Computed values

1. In2AsSb [R-3m]: DFT-PBEsol electronic density of states near the Fermi level (within about 0.2 eV) 0.514 states/eV per atom, avg. Fermi velocity vF 8.272 10⁵ m/s, GH 23.73 GPa, E_VRH 63.21 GPa, elastic stiffness coefficient c11 93.60 GPa, elastic stiffness coefficient c12 41.97 GPa
2. CdAg5 [P4/mmm]: DFT (LDA) electronic density of states near the Fermi level (within about 0.2 eV) 0.278 states/eV per atom
3. CaPtP [P-6m2]: DFT-PBEsol electronic density of states near the Fermi level (within about 0.2 eV) 0.416 states/eV per atom, avg. Fermi velocity vF 6.584 10⁵ m/s, Drude plasma energy ħω_p averaged over directions 5.402 eV, in-plane Drude plasma frequency 6.369 eV, Drude plasma energy ħω_p along the c axis 2.532 eV, direction-averaged ρλ 13.14 10⁻¹⁶ Ω m²
4. ZrIn3 [I4/mmm], (001) plane strained biaxially by -1.2%: r²SCAN+D3(BJ)-ATM electronic density of states near the Fermi level (within about 0.2 eV) 0.303 states/eV per atom, avg. Fermi velocity vF 7.321 10⁵ m/s, energy relative to the unstrained structure 4.224 meV atom⁻¹, average in-plane stress (tensile positive) -2.661 GPa
5. Sr2CuO4 [I4/mmm], under an applied pressure of 16 GPa: DFT-HSE06 electronic density of states near the Fermi level (within about 0.2 eV) 0.082 states/eV per atom
6. Mg4CuTl [I422]: DFT-HSE06 electronic density of states near the Fermi level (within about 0.2 eV) 0.374 states/eV per atom
7. RuRh2Al3 [P4/mmm]: AM05+SOC electronic density of states near the Fermi level (within about 0.2 eV) 0.272 states/eV per atom
8. LaSn2Ge2 [P-3m1]: DFT-r2SCAN electronic density of states near the Fermi level (within about 0.2 eV) 0.546 states/eV per atom, Drude plasma energy ħω_p averaged over directions 4.700 eV, in-plane Drude plasma frequency 4.957 eV, Drude plasma energy ħω_p along the c axis 4.140 eV, direction-averaged ρλ 14.99 10⁻¹⁶ Ω m², (ρλ)_ab 13.22 10⁻¹⁶ Ω m²
9. VGeSb [I4mm]: DFT-r2SCAN electronic density of states near the Fermi level (within about 0.2 eV) 0.509 states/eV per atom, avg. Fermi velocity vF 3.311 10⁵ m/s
10. AlB2-type ScZn2, (0001) plane strained biaxially by -3%: DFT (LDA) electronic density of states near the Fermi level (within about 0.2 eV) 0.663 states/eV per atom, avg. Fermi velocity vF 4.636 10⁵ m/s, energy relative to the unstrained structure 21.77 meV atom⁻¹, average in-plane stress (tensile positive) -7.519 GPa
11. ZrTa3C4 [Pm-3m]: WC electronic density of states near the Fermi level (within about 0.2 eV) 0.291 states/eV per atom
12. YWO4 [Cmmm], (001) plane strained biaxially by -2%: BEEF-vdW electronic density of states near the Fermi level (within about 0.2 eV) 0.435 states/eV per atom, energy relative to the unstrained structure 9.576 meV atom⁻¹, average in-plane stress (tensile positive) -5.553 GPa
13. Au2InSi3 [P-4m2]: SOGGA electronic density of states near the Fermi level (within about 0.2 eV) 0.364 states/eV per atom
14. BaSrGa2 [P4/mmm]: DFT (LDA) electronic density of states near the Fermi level (within about 0.2 eV) 0.628 states/eV per atom, avg. Fermi velocity vF 5.165 10⁵ m/s
15. Sc2Co3Ga [R-3m], ε_[1-100] = -1%, uniaxial: DFT-HSE06 electronic density of states near the Fermi level (within about 0.2 eV) 0.468 states/eV per atom, energy relative to the unstrained structure 0.673 meV atom⁻¹, σ (uniaxial, tension positive) -1.517 GPa
16. VWSi2C4 [P3m1], in the HfWSi2C4 lattice: r²SCAN+SOC electronic density of states near the Fermi level (within about 0.2 eV) 0.383 states/eV per atom
17. Hf2TaRu [P4/mmm]: PBEsol+SOC electronic density of states near the Fermi level (within about 0.2 eV) 0.891 states/eV per atom
18. ZrTaFe2 [P4/mmm]: r²SCAN+SOC electronic density of states near the Fermi level (within about 0.2 eV) 0.679 states/eV per atom, largest local spin magnetic moment μ_spin 1.440 μB, largest single-atom μ_orb (magnitude) 0.028 μB
19. MgLa2 [C2/c]: DFT-PBEsol electronic density of states near the Fermi level (within about 0.2 eV) 1.203 states/eV per atom, Drude plasma energy ħω_p averaged over directions 3.240 eV, direction-averaged ρλ 17.24 10⁻¹⁶ Ω m²
20. Hf2ZrSe4Te2 [P3m1]: rVV10+SOC electronic density of states near the Fermi level (within about 0.2 eV) 0.234 states/eV per atom
21. V3Au [Cmmm]: MS2 electronic density of states near the Fermi level (within about 0.2 eV) 1.095 states/eV per atom, avg. Fermi velocity vF 2.562 10⁵ m/s
22. PtNiGeSi [Pmn21]: vdW-DF-C09 electronic density of states near the Fermi level (within about 0.2 eV) 0.298 states/eV per atom
23. HfIrAuSn [I-4m2]: rSCAN electronic density of states near the Fermi level (within about 0.2 eV) 0.335 states/eV per atom, avg. Fermi velocity vF 3.082 10⁵ m/s
24. TbGeBi [Cmcm]: DFT-r2SCAN electronic density of states near the Fermi level (within about 0.2 eV) 0.470 states/eV per atom, DOS spin polarization near EF -25.73 %, largest local spin magnetic moment μ_spin 5.967 μB